vdW-DF run on TaWN [P3m1], (11-20) surface, 4.6 Å film finished: mean density of states in a window of roughly ±0.2 eV centred on EF = 0.885 states/eV per atom
rev-vdW-DF2 run on Ru3NbTi2, film, in (110) orientation,, approximately 9 Å thick, {110} in cubic notation finished: work function φ = 4.79 eV
MACE-MPA-0 (machine-learned potential) run on tetragonal Zn2RuHf3 [P4/mmm, #123] finished: lowest zone-center optical phonon frequency (negative if imaginary) = 54.88 cm⁻¹
PBEsol run on monoclinic Sn5CdTe6 [C2/m, #12] finished: mean atomic volume = 30.4 Å³/atom